Computed values

Calculations on the Pt_Sn defect in hexagonal Ti3Sn (1 out of 6) with rMS-RPBEl (remark: doubtful: it includes the strain energy of another functional's geometry) yield a substitution energy of -0.34 eV.
Calculations on the Al_Sn defect (4-fold site) in Ca2Pt4ZnSn3 (space group C222) (1 out of 9) with SevenNet-0 (machine-learned potential) (remark: doubtful) yield a substitution energy of -0.70 eV.
Calculations on the P_O defect (next to 1 Ru) in layered perovskite distrontium ruthenate (space group I4/mmm) (1 out of 20) with MACE-MPA-0 (machine-learned potential) yield a substitution energy of 4.44 eV.
Calculations on Cu substituting for Hg in HgAt2 (space group P42/nmc) (1 in 8) with r²SCAN+D4 yield a substitution energy of 0.96 eV.
Calculations on the Cd_Ga defect in BaMgGa (space group P4/nmm) (1 out of 8) with optPBE-vdW yield a substitution energy of 0.26 eV.
With HSE06, we obtain for the Ni_Si defect in La4Si2Sb (space group I-42d) (1 out of 8) a substitution energy of 1.62 eV.
Calculations on the Se_Te defect in rock-salt indium monotelluride (1 out of 16) with r²SCAN (remark: doubtful) yield a substitution energy of -0.19 eV.
Calculations on the Cd_In defect in BaAuZnIn (space group R3m) (1 out of 8) with PET-OMat-S (machine-learned potential) yield a substitution energy of 0.07 eV.
Calculations on the Cd_Ag defect in NaY2AgSe4 (space group P2/m) (1 out of 4) with r²SCAN yield a substitution energy of 0.33 eV.
With PBEsol, we obtain for the P_C defect in Ti6GaC (space group R-3) (1 out of 4) a substitution energy of 0.71 eV.
Calculations on a vanadium dopant on a Ti site (next to 8 Al, 1 Ta and 3 Ti) in Ti5TaAl6 (space group Cmmm) (1 out of 15) with PBEsol yield a substitution energy of 0.49 eV.
Calculations on Si substituting for O (site 3 of 4) in YInO3 (space group P63cm) (1 in 18) with PBEsol yield a substitution energy of 8.07 eV.
Calculations on Mg substituting for Sc in YScAl4 (space group F-43m) (1 in 8) with r²SCAN yield a substitution energy of 1.51 eV.
Calculations on Ag substituting for Pt (next to 2 In and 10 Pt) in Pt5In (space group P-62m) (1 in 30) with HSE06 (remark: doubtful: it includes the strain energy of another functional's geometry) yield a substitution energy of 0.22 eV.
With PBEsol, we obtain for Cd substituting for Cu in MgHfNiCu (space group F-43m) (1 in 8) a substitution energy of 0.59 eV.
With SevenNet-l3i5 (machine-learned potential), we obtain for the Li_Zn defect in ZnSn2 (space group Fm-3m) (1 out of 8) a substitution energy of -0.92 eV.
With r²SCAN+SOC, we obtain for Sb substituting for Ge (next to 2 Ge and 2 Sn) in Sn5Ge5Si2 (space group Pm) (1 in 10) (remark: doubtful: it includes the strain energy of another functional's geometry) a substitution energy of 0.44 eV.
Calculations on the In_Pd defect in SrPdZnGe2 (space group I-4m2) (1 out of 5) with PET-OMat-S (machine-learned potential) yield a substitution energy of 1.00 eV.
Calculations on the Cu_Pd defect (site 4 of 4) in TaPd3 (space group P21/m) (1 out of 24) with PET-OMat-S (machine-learned potential) yield a substitution energy of 0.79 eV.
Calculations on Si substituting for Se (site 1 of 2) in TaSe2 (space group Cm) (1 in 24) with PET-OMat-S (machine-learned potential) (remark: doubtful: it includes the strain energy of another functional's geometry) yield a substitution energy of 2.47 eV.
With r²SCAN, we obtain for the Cd_Ta defect in trirutile magnesium tantalate (1 out of 8) a substitution energy of 12.61 eV.
Calculations on the Ag_Cu defect (10-fold site) in Ir2Cu3Al5 (space group C2/m) (1 out of 12) with r²SCAN yield a substitution energy of 0.67 eV.
Calculations on the Al_Si defect in B20 TcSi (1 out of 16) with PBEsol yield a substitution energy of 0.60 eV.
With SevenNet-l3i5 (machine-learned potential), we obtain for the Au_Ni defect (next to 4 Cu, 1 Sb and 3 Sn) in Ni6Cu3Sn2Sb (space group P-3m1) (1 out of 24) a substitution energy of 0.60 eV.